When Zr₄Co₃Ir (Pmmm) is calculated with r2SCAN, the E_form is -0.5 eV atom⁻¹.
We ran r2SCAN on Heusler UAu₂In and found that its E_form is -0.5 eV atom⁻¹.
When CoPd₁₂Pt₃ (P4/mmm) is calculated with r2SCAN, the E_form is 0.0 eV atom⁻¹.
We ran r2SCAN+rVV10 on NbOF3 (P-1) and found that its E_form is -3.2 eV atom⁻¹.
We ran r2SCAN+rVV10 on LaNi₄Bi₁₂ (Im3̄) and found that its E_form is -0.1 eV atom⁻¹.
When Zr₃Mn (Cmcm) is calculated with r2SCAN, the E_form is 0.0 eV atom⁻¹.
When HgScI₃ (C2/m) is calculated with r2SCAN+rVV10, the E_form is -1.1 eV atom⁻¹.
When Cs₃Mn₂Cl₇ (I4/mmm) is calculated with r2SCAN+U+rVV10, the E_form is -2.0 eV atom⁻¹.
When BiFeSe (Pbca) is calculated with r2SCAN, the E_form is 0.0 eV atom⁻¹.
We ran r2SCAN on Mg3Pd2Sn (Cmmm) and found that its E_form is -0.5 eV atom⁻¹.
We ran r2SCAN+U+rVV10 on K2NaCrCl6 (Fm-3m) and found that its E_form is -1.9 eV atom⁻¹.
When Ti2NiRhSb2 (R3m) is calculated with r2SCAN, the E_form is -0.7 eV atom⁻¹.
When Sr3GeI8 (C222) is calculated with r2SCAN+rVV10, the E_form is -1.5 eV atom⁻¹.
When Rb₂Ag₂BaI₆ (C2/m) is calculated with r2SCAN+rVV10, the E_form is -1.2 eV atom⁻¹.
We ran r2SCAN on SrIr₂Al₉ (P6/mmm) and found that its E_form is -0.6 eV atom⁻¹.
We ran r2SCAN+U on CsCu₂F₅ (P2₁/c) and found that its E_form is -2.2 eV atom⁻¹.
We ran r2SCAN on ZrZnGa6 (Cmmm) and found that its E_form is -0.1 eV atom⁻¹.
We ran r2SCAN+rVV10 on scandium(III) selenide (R3̄m) and found that its E_form is -1.9 eV atom⁻¹.
When CaPd (Cmcm) is calculated with r2SCAN, the E_form is -0.7 eV atom⁻¹.
When NaEuGeO4 (Pnma) is calculated with r2SCAN, the E_form is -2.4 eV atom⁻¹.
When Ba₄Ta₃VO₁₂ (Im3̄m) is calculated with r2SCAN+U, the E_form is -3.3 eV atom⁻¹.
We ran r2SCAN on Ta₇Cr₆ (R3̄m) and found that its E_form is 0.1 eV atom⁻¹.
When Y₃Fe (Pnma) is calculated with r2SCAN, the E_form is 0.1 eV atom⁻¹.
We ran r2SCAN on SrCu2Si (P63/mmc) and found that its E_form is -0.3 eV atom⁻¹.